Computed values

molybdenum (space group Im-3m), interstitial carbon atom paired with a substitutional chlorine atom on the molybdenum site, supercell: 108 sites, separation: 2.76 Å, shared host neighbors: none, Mo neighbors of C: 5
functional: RPBE on rescaled r²SCAN geometries
remark: not checked against measurements; the interaction reaches far, so further shells and periodic images may matter
pair binding energy (positive when binding is favorable): 0.219 eV

Hf_Si defect near the orthorhombic Hf0.5Zr0.5O2(100)/amorphous SiO2 interface, 1.2 Å deep in the a-SiO2 layer measured from interface 2, bonded to 4 O
functional: DFT-HSE06
remark: one site in one model; its rebonding leaves an atom further out short of a bond; involves a charge at which the stack's own anions bond to each other; this method missed its lab check; includes rebonding
configuration-coordinate difference ΔQ between the +2 and 0 charge states: 12.0 amu^½ Å

fluorinated wurtzite ZnO(10-10), with 11.9 F per nm², band of the antisymmetric Zn-F stretch of F bonded to two Zn (mixed with the antisymmetric Zn-O stretch of O bonded to four Zn; antisymmetric Zn-F stretch of F bonded to three Zn; 9 modes per cell), 1.3 nm² supercell
functional: DFT-PBEsol
remark: not checked against measurements; rough, from few k-points
IR intensity per cell summed over both in-plane directions: 2000 km/mol

encounter complex for gas-phase conversion of CoCl2 and Zn(C2H5)2 into Co(C2H5)Cl and Zn(C2H5)Cl by ligand exchange, quartet state
functional: ωB97X-D3(BJ)
molar entropy at 298 K and 1 bar referenced to the isolated reactants: -151.2 J/(mol K)
Co–C bond length (additional bond between the reactants): 2.50 Å
Co-C MBO (additional reactant–reactant bond): 0.23
sum of Hirshfeld atomic charges Σq over the fragment from reactant 1: -0.05 e
net spin population on the first reactant fragment: 2.93